Computed values

GFN1-xTB (tight binding) run on Si5C (P-6m2) finished: lowest optical phonon at the zone centre (negative if imaginary) = 58.34 cm⁻¹